formula & space group & case & theory & remark & result \\
\hline
chlorinated monoclinic HfO2(-111), with 2.3 terminal Cl and 6.9 bridging Cl per nm² & - & one impact of a neutral 25 eV Ar atom, incident along the normal, aimed at a point 0.1 Å from the middle of the widest gap between the top atoms, on a line that passes 0.14 Å from O 0.6 Å below the top and 1.89 Å from Hf 0.1 Å below the top, slab at 0 K & r2SCAN molecular dynamics & the total energy wasn't well conserved; one trajectory, not a mean & end-of-run kinetic energy of the non-escaping atoms at t = 555 fs 5.67 eV; final ΔE$_{pot}$ (t = 555 fs) 8.29 eV; time-integrated power lost through damping to the surrounding solid at the end of the 555 fs trajectory 9.54 eV \\
alpha-quartz SiO$_2$ & P3$_2$21, no. 154 & N dopant on an O site adjacent to F at an interstitial site (N$_{O}$–F$_{i}$), net spin 1 μB at charge +1 and 0 μB at charge 0 & HISS & such values missed their lab check & Franck–Condon energy E$_{FC}$ in final charge state +1, from the ground-state geometry of initial charge state 0 1.58 eV; Huang–Rhys factor S for relaxation in charge state +1 from the geometry of charge state 0 28; energy of the effective phonon mode at charge +1, 1D configuration coordinate for the +1/0 transition 50 meV; Franck–Condon energy E$_{FC}$ in final charge state 0, from the ground-state geometry of initial charge state +1 1.70 eV; Huang–Rhys factor S for relaxation in charge state 0 from the geometry of charge state +1 27; energy of the effective phonon mode at charge 0, 1D configuration coordinate for the +1/0 transition 57 meV \\